Calculated properties

TiRuCo₂Si₈ (space group P2/m), at 4 GPa by r2SCAN meta-GGA -> lattice parameter along the a axis 6.146 Å, lattice constant b 3.686 Å, cell length c 7.530 Å, theoretical density 4.956 g/cm^3, average nearest-neighbor distance 2.297 Å, mean distance between the cobalt site and the 8 closest atoms 2.276 Å